{"compound": "α-cristobalite SiO2(101) with 4.9 single silanols per nm²", "system": "band of the antisymmetric deformation of CH3 bonded to Si (4 modes per cell) at the reacting site after the step O-H* + SiMe3(OEt) → O-SiMe2(OEt)* + CH4, 1.6 nm² cell", "method": "r2SCAN+rVV10", "remark": "such values missed their lab check in r2SCAN+rVV10; the product may have lower forms", "ν̃_harm of the band's lowest-wavenumber component [cm-1]": 1432, "maximum harmonic wavenumber among the band's modes [cm-1]": 1447}
{"compound": "Si(100)-p(2×2) (clean, buckled dimers)", "system": "band of the Hf-Cl stretch of Cl bonded to Hf (mixed with the motion of the slab's own bonds; the lower in wavenumber of 2 such; 2 modes per cell) at the reacting site after the step HfCl4 → HfCl3* + Cl*, 1.2 nm² cell", "method": "r2SCAN+rVV10", "remark": "the product may have lower forms; less sure, as it couples to atoms that were held", "ν̃_harm of the band's lowest-wavenumber component [cm-1]": 326, "maximum harmonic wavenumber among the band's modes [cm-1]": 356}
{"compound": "amorphous Si₃N₄ with 4.3 NH₂/nm² and 4.3 NH/nm²", "system": "band of the antisymmetric deformation of CH3 bonded to Si (6 modes per cell) at the reacting site after the step N-H* + SiMe3(NMe2) → N-SiMe3* + HNMe2, 1.2 nm² cell", "method": "r2SCAN+rVV10", "remark": "such values missed their lab check in r2SCAN+rVV10; one small patch, and a learned potential made the glass; the product may have lower forms", "ν̃_harm of the band's lowest-wavenumber component [cm-1]": 1428, "maximum harmonic wavenumber among the band's modes [cm-1]": 1458}
{"compound": "OH-covered monoclinic HfO₂(1̄11) (2.3 terminal OH nm⁻², 2.3 bridging OH nm⁻²)", "system": "band of the antisymmetric deformation of CH3 bonded to C (2 modes per cell) at the reacting site after the step O-H* + Ru(EtCp)(dmpd) → O-Ru(EtCp)* + Hdmpd (dmpd = 2,4-dimethylpentadienyl), 1.3 nm² cell", "method": "r2SCAN+rVV10", "remark": "such values missed their lab check in r2SCAN+rVV10; the product may have lower forms", "ν̃_harm of the band's lowest-wavenumber component [cm-1]": 1487, "maximum harmonic wavenumber among the band's modes [cm-1]": 1494}